orthorhombic GeC (Pnnm, no. 58) / PBEsol (remark: without LO-TO splitting) / top optical phonon: 994 cm⁻¹
monoclinic InGa₅As₃Sb₃ (Cm, no. 8) / PBEsol (remark: without LO-TO splitting) / top optical phonon: 252 cm⁻¹
tetragonal PbTiO3 (P4mm), -3% uniaxial strain along [100] / PET-OMAD-S (machine-learned potential) (remark: without LO-TO splitting) / top optical phonon: 691 cm⁻¹ [measured: unstrained PbTiO3 (tetragonal, P4mm): highest zone-centre phonon = 794 cm⁻¹ (single crystal, A1(LO3) mode, Raman)]
BaNi2AsBi (I4mm) / MACE-MPA-0 (machine-learned potential) (remark: without LO-TO splitting) / top optical phonon: 214 cm⁻¹
tetragonal YInN₂ (I4₁/amd, no. 141) / PBE (remark: without LO-TO splitting) / top optical phonon: 478 cm⁻¹
trigonal MgCdZnO₃ (P3m1, no. 156), (112̄0) biaxial strain, ε = +1% / PBEsol (remark: without LO-TO splitting) / top optical phonon: 518 cm⁻¹
B2 TaRu / PBEsol (remark: without LO-TO splitting) / top optical phonon: 145 cm⁻¹
cubic AlP, at the lattice parameters of GaP / PBE (remark: without LO-TO splitting) / top optical phonon: 428 cm⁻¹ [measured: unstrained AlP (F-43m): zone-centre TO phonon = 54.6 meV (300 K)]
trigonal LaYO₃ (P3̄m1, no. 164), (101̄0) biaxial strain, ε = -0.5% / r2SCAN (remark: without LO-TO splitting) / top optical phonon: 554 cm⁻¹
tetragonal FeCl₂ (P4₂/mnm, no. 136) / AM05 (remark: not the ground state; without LO-TO splitting) / top optical phonon: 300 cm⁻¹
trigonal WSiC₂ (P3m1, no. 156) / SevenNet-l3i5 (machine-learned potential) (remark: without LO-TO splitting) / top optical phonon: 918 cm⁻¹
tetragonal Mn₃Co₃Ni₂N₂ (P4mm, no. 99) / PET-OMat-S (machine-learned potential) (remark: without LO-TO splitting) / top optical phonon: 669 cm⁻¹